Calculated properties

crystal	space group	system	method	remark	result
GeSi$_3$	P$\bar{4}$m2	B interstitial, ordered alloy	DD-RSH-CAM	the guest may have taken a host atom's site; this charge state isn't settled	r$_{min}$(B–Si), charge state q = +1 2.05 Å
zinc blende GeSi	-	B interstitial	DFT (r2SCAN)	this charge state isn't settled	r$_{min}$(B–Si), charge state q = -1 1.98 Å
sinoite (disilicon dinitride oxide)	-	substitutional B impurity at the O site	DFT (r2SCAN)	-	r$_{min}$(B–Si), charge state q = -2 1.86 Å; displacement of B from the lattice site in charge state -2 0.80 Å
3C-SiC	F-43m	B on C's site	hybrid DFT (HSE06)	-	r$_{min}$(B–Si), charge state q = +1 1.95 Å; displacement of B from the lattice site in charge state +1 0.06 Å; r$_{min}$(B–Si), charge state q = 0 1.93 Å; displacement of B from the lattice site in charge state 0 0.06 Å